| Crystal | Case | Theory | Remark | ⁹¹Zr quadrupole coupling constant C_Q [MHz] | Asymmetry parameter η |
|---|---|---|---|---|---|
| baddeleyite (zirconia) | yttrium substituting for zirconium neighboring nitrogen substituting for oxygen, charge -1, spin 1/2, on the O site with 4 Zr at a mean 2.21 Å, about C1 symmetry, nucleus: Zr with 6 O at 2.07 to 2.25 Å and 1 N at 2.25 Å, 2.25 Å from the atom with the most spin | HSE06 | this charge is never the stable one; the sign means little, as η is near 1 | -21.1 | 0.90 |